## short-circuited TiN(111)/Al$_{0.67}$Sc$_{0.33}$N(0001)/TiN(111) capacitor with a wurtzite film and Ti-terminated electrodes, 8 cation planes thick, ordered alloy with zigzag chains of the rarer cation, rock-salt TiN strained to fit the film, abrupt single-domain model, with Pt in place of the metal of the electrode's first plane at its top interface, polarized toward the top interface
TASK on r2SCAN+rVV10 geometries results
remark: not checked against measurements; the electrode is strained by up to 5.6%; an electrode reconstructed
n-type barrier-height shift at the top interface compared with the unmodified one: 0.68 eV

## (001)-oriented polar orthorhombic Hf$_{0.5}$Zr$_{0.5}$O$_{2}$ (space group Pca2_1) between short-circuited titanium-terminated TiN(111) electrodes, 8 cation planes thick, ordered alloy, rock-salt TiN strained to fit the film, abrupt single-domain model, polarization counted from cubic fluorite, with W in place of the metal of the electrode's first plane at its top interface, polarized away from the top interface
r2SCAN+rVV10 results
remark: not checked against measurements; the film became distorted at an interface; the reference film became distorted at an interface
n-type barrier-height shift at the top interface compared with the unmodified one: 0.40 eV